Computed values

[PBEsol] Ti2W4CN5 in P3m1, neutral V_Ti (next to 6 N), 48-atom simulation cell, with respect to the elemental phases: energy of formation = 3.21 eV
[r2SCAN+D3(BJ)] V5P3 in P63/mcm, neutral Vac_V (8-fold site), P-rich case, periodic cell with 32 atoms: energy of formation = -0.12 eV